Computed values

According to r2SCAN+rVV10, Ti incorporated on the Bi sublattice (TiBi) in rhombohedral Bi2Te3 [#166] has a shortest Ti–Te bond length, q = +1 of 2.79 angstrom, a Δr(Ti) from the lattice site, q = +1 of 0.22 angstrom, a shortest Ti–Te bond length, q = 0 of 2.85 angstrom and a Δr(Ti) from the lattice site, q = 0 of 0.23 angstrom.